Calculated properties

Calculations on a Sr substitutional on Ca in 6R-CaSi$_{2}$ (1 in 8) with GGA-PBEsol yield a density of states within about 0.4 eV of the Fermi energy of 0.185 states/eV per atom.

Calculations on a Ti substitutional on Nb in ZrNbC$_{2}$ [R$\bar{3}$m, #166] (1 in 7) with vdW-DF-cx yield a density of states within about 0.4 eV of the Fermi energy of 0.300 states/eV per atom.

With MS2, we obtain for Ir$_{2}$PtPdSi$_{4}$ [Pm, #6] a density of states within about 0.4 eV of the Fermi energy of 0.165 states/eV per atom.

Calculations on a neutral Mo vacancy (site 1 of 2) in WMoN$_{2}$ [Pmm2, #25] (32-atom cell) with GGA-PBEsol yield a density of states within about 0.4 eV of the Fermi energy of 0.454 states/eV per atom.

Calculations on a Sb substitutional on Te in Sn$_{2}$S$_{3}$Te [P3m1, #156] (1 in 4) with AM05 yield a density of states within about 0.4 eV of the Fermi energy of 0.261 states/eV per atom.

With LDA, we obtain for Si$_{6}$C$_{5}$Ge [Pmm2, #25] a density of states within about 0.4 eV of the Fermi energy of 0.081 states/eV per atom.

Calculations on α-MoGe$_{2}$ with rSCAN yield a density of states within about 0.4 eV of the Fermi energy of 0.121 states/eV per atom.

With GGA-PBE, we obtain for TiTaO$_{4}$ [I4$_{1}$md, #109] a density of states within about 0.4 eV of the Fermi energy of 0.451 states/eV per atom, a spin polarization near E$_{F}$ of 64.36 % and a maximum local spin moment of 0.534 μ_B.

With LDA+SOC, we obtain for Ag substituting for Pt (next to 2 Au and 10 Pt) in Pt3Au [Cmmm] (16.7% Ag) a density of states within about 0.4 eV of the Fermi energy of 0.823 states/eV per atom.

Calculations on an Ag substitutional on Ru (8-fold site) in Ru$_{3}$Ga$_{4}$ [C2/m, #12] (under -0.5% of biaxial strain in the (100) plane, 16.7% Ag) with r²SCAN yield a density of states within about 0.4 eV of the Fermi energy of 0.603 states/eV per atom.

Calculations on a neutral Ga-on-In antisite defect in InGaSe$_{2}$ [P4/mmm, #123] (32-atom cell) with r²SCAN yield a density of states within about 0.4 eV of the Fermi energy of 0.367 states/eV per atom.

With r²SCAN, we obtain for a neutral Hf vacancy (site 1 of 2) in Hf$_{2}$Zr$_{2}$C$_{3}$ [R3m, #160] (28-atom cell) a density of states within about 0.4 eV of the Fermi energy of 0.486 states/eV per atom.

Calculations on neutral Li in an interstitial position in SnSiGe$_{2}$ [P3m1, #156] (36-atom cell) with LDA yield a density of states within about 0.4 eV of the Fermi energy of 0.133 states/eV per atom.

With r²SCAN, we obtain for PtNiSiGe [P4mm, #99] (remark: doubtful: the average over energy may be far from the value at the Fermi level itself, and can even change the other way) a density of states within about 0.4 eV of the Fermi energy of 0.241 states/eV per atom.

With r2SCAN+D3(BJ)-ATM, we obtain for a neutral C vacancy in In$_{2}$CO [R3m, #160] (28-atom cell) a density of states within about 0.4 eV of the Fermi energy of 0.133 states/eV per atom.

Calculations on Sn2GeSi [P3m1] with GGA-PBEsol yield a density of states within about 0.4 eV of the Fermi energy of 0.152 states/eV per atom.

With GGA-PBE, we obtain for Ni substituting for Rh in RhAl3 [P4/mmm] (1 in 8) a density of states within about 0.4 eV of the Fermi energy of 0.410 states/eV per atom.

Calculations on Si substituting for Ga in SrGaAl2As [P3m1] (1 in 6) with GGA-PBEsol yield a density of states within about 0.4 eV of the Fermi energy of 0.258 states/eV per atom.

With GGA-PBEsol, we obtain for P substituting for C in Nb2C [P-3m1] (under -1% of biaxial strain in the (0001) plane, 1 in 9) a density of states within about 0.4 eV of the Fermi energy of 0.486 states/eV per atom.

With LDA, we obtain for a neutral O vacancy (next to 2 Ir and 1 W) in IrWO$_{5}$ [Amm2, #38] (28-atom cell) a density of states within about 0.4 eV of the Fermi energy of 0.313 states/eV per atom.

With r²SCAN, we obtain for Hf3ZrMoWN6 [R3] a density of states within about 0.4 eV of the Fermi energy of 0.390 states/eV per atom and an excess enthalpy over a mechanical mixture of R3 Hf$_{3}$ZrMo$_{2}$N$_{6}$ and R3 Hf$_{3}$ZrW$_{2}$N$_{6}$ of -0.440 meV/atom.

Calculations on Y substituting for Hf (next to 6 Se) in HfTaSe3Te [Pm] (12.5% Y) with r2SCAN+D3(BJ) (remark: doubtful: the cells may differ in a second way, such as a distortion that only some of them made, so their differences needn't come from the stated change) yield a density of states within about 0.4 eV of the Fermi energy of 0.312 states/eV per atom.

With r²SCAN, we obtain for an O substitutional on C (site 3 of 3) in Ti$_{8}$C$_{5}$ [R$\bar{3}$m, #166] (1 in 10) a density of states within about 0.4 eV of the Fermi energy of 0.454 states/eV per atom.

Calculations on MnP-type NiGe with LDA yield a density of states within about 0.4 eV of the Fermi energy of 0.340 states/eV per atom.

Calculations on Ti3Ag [P63/mmc] with GGA-PBEsol yield a density of states within about 0.4 eV of the Fermi energy of 1.523 states/eV per atom.

With GGA-PBEsol, we obtain for a neutral W vacancy in hP12-WB$_{2}$ (48-atom cell) a density of states within about 0.4 eV of the Fermi energy of 0.255 states/eV per atom.

With r²SCAN, we obtain for neutral O in an interstitial position in WMo$_{7}$N$_{8}$ [Cm, #8] (32-atom cell) a density of states within about 0.4 eV of the Fermi energy of 0.287 states/eV per atom.

With GGA-PBE, we obtain for As substituting for Si (10-fold site) in RuPdSi4 [R-3m] (3.57% As) a density of states within about 0.4 eV of the Fermi energy of 0.350 states/eV per atom.

Calculations on Pt$_{2}$Ni$_{2}$Cd$_{3}$Sn$_{3}$ [Pm, #6] with r²SCAN yield a density of states within about 0.4 eV of the Fermi energy of 0.300 states/eV per atom.

With r²SCAN, we obtain for MAX-phase Zr$_{2}$InN a density of states within about 0.4 eV of the Fermi energy of 0.392 states/eV per atom.

Calculations on a N substitutional on O (next to 1 Ir and 2 Pt) in IrPtO$_{4}$ [P$\bar{4}$2$_{1}$m, #113] (1 in 16) with GGA-PBE yield a density of states within about 0.4 eV of the Fermi energy of 0.516 states/eV per atom.

Calculations on a neutral Si-on-C antisite in Si2CGe [Cm] (under +2% of biaxial strain in the (10-10) plane (on the ordered crystal's own axes), 32-atom cell) with LDA yield a density of states within about 0.4 eV of the Fermi energy of 0.191 states/eV per atom.